Simulation summary

InGa2As2Sb (Imm2) was studied in MACE-MPA-0 (machine-learned potential), where its bulk modulus equals 49 GPa.

Within GGA-PBEsol, Pt7Ag2 (P-31m) is found to have a bulk modulus of 245 GPa.

NbRuCo (P6_3/mmc) was studied in GGA-PBEsol, where its bulk modulus equals 270 GPa.

Ta5Mo (C2/m) was studied in GGA-PBEsol, where its bulk modulus equals 217 GPa.

SrYAuSe3 (Cmcm) was studied in GGA-PBEsol, where its bulk modulus equals 53 GPa.

Hf2ZrNi (Pnma) was studied in PET-OMat-S (machine-learned potential), where its bulk modulus equals 106 GPa.

Within GGA-PBEsol, In3PAs2 (Imm2) is found to have a bulk modulus of 59 GPa.

Within GGA-PBEsol, LaAuAs (P3m1) is found to have a bulk modulus of 90 GPa.

Hf5Si4 (P6_3/mcm) was studied in SevenNet-0 (machine-learned potential), where its bulk modulus equals 134 GPa.

TlHBr2 (I4/mcm) was studied in GGA-PBEsol, where its bulk modulus equals 18 GPa.

SrMgPt2Zn (I-4m2) was studied in PET-MAD-S 1.6 (machine-learned potential), where its bulk modulus equals 81 GPa.

CuAgAu2In2Al2Te8 (C2) was studied in PET-OMAD-S (machine-learned potential), where its bulk modulus equals 49 GPa.

Within PET-OMat-S (machine-learned potential), Sr2AlGeAs (P21/m) is found to have a bulk modulus of 32 GPa.

Within r²SCAN, Ba2Mn2AlIn5 (I4/mmm) (remark: not the ground state) is found to have a bulk modulus of 46 GPa.

Within GGA-PBEsol, TiNb2C2 (C2/c) is found to have a bulk modulus of 215 GPa.

LaPt2Si2 (Fmmm) was studied in GGA-PBEsol, where its bulk modulus equals 142 GPa.